Calculated properties

With r2SCAN+U+rVV10, we obtain for ungemachite (K3Na8Fe(NO3)2(SO4)6·6H2O) a computed energy gap of 2.5 eV.
Calculations on Cl5KTl4 [Immm] with HSE06 hybrid DFT yield a computed energy gap of 3.4 eV.
With HSE06 hybrid DFT, we obtain for FeO6PaRa2 [Fm-3m] a computed energy gap of 3.5 eV.
Calculations on Li2VO(SO4)2 [I4cm] with HSE06 hybrid DFT yield a computed energy gap of 4.7 eV.
With HSE06 hybrid DFT, we obtain for lanthanum borate [P-1] a computed energy gap of 6.8 eV.
Calculations on tartaric acid [P-1] with HSE06 hybrid DFT yield a computed energy gap of 5.8 eV.
With HSE06 hybrid DFT, we obtain for Fe2RaS4 [I4/m] a computed energy gap of 2.4 eV.
Calculations on Ni3P4Sc2 [P-4m2] with HSE06 hybrid DFT yield a computed energy gap of 0.0 eV.
With HSE06 hybrid DFT, we obtain for Be3WN4 [Pmn21] a computed energy gap of 4.1 eV.
Calculations on AcCoFeSi2 [I-4m2] with HSE06 hybrid DFT yield a computed energy gap of 0.0 eV.
With r2SCAN meta-GGA, we obtain for La3Pd7As4 [C2/m] a computed energy gap of 0.0 eV.
Calculations on Hf2Nb2Pd [I4/mmm] with r2SCAN meta-GGA yield a computed energy gap of 0.0 eV.
Calculations on CdPo4SnTl2 [I-42m] with HSE06 hybrid DFT yield a computed energy gap of 0.3 eV.
With HSE06 hybrid DFT, we obtain for MnNb2O9Ra3 [P-3m1] a computed energy gap of 3.4 eV.
Calculations on BaCa2MgO8Si2 [P-3] with GW (G0W0@r2SCAN) yield a computed energy gap of 8.1 eV.
With HSE06 hybrid DFT, we obtain for Au6SiSn2Sr3 [P-3m1] a computed energy gap of 0.0 eV.
With HSE06 hybrid DFT, we obtain for LiO10V4 [P1] a computed energy gap of 2.1 eV.
With r2SCAN meta-GGA, we obtain for Ti2Fe3Si4 [Cmce] a computed energy gap of 0.0 eV.
Calculations on Rb2CaCuCl5 [Cmc21] with HSE06 hybrid DFT yield a computed energy gap of 4.1 eV.
Calculations on CrMn4Se8 [R-3m] with HSE06 hybrid DFT yield a computed energy gap of 0.0 eV.
Calculations on AlAu2Hf [Fm-3m] with r2SCAN meta-GGA yield a computed energy gap of 0.0 eV.
With HSE06 hybrid DFT, we obtain for LiCdBO3 [P-6] a computed energy gap of 3.9 eV.
Calculations on BiCrIn2O6 [R3] with HSE06 hybrid DFT yield a computed energy gap of 3.5 eV.
Calculations on BMg8Rh4 [Fd-3m] with r2SCAN meta-GGA yield a computed energy gap of 0.0 eV.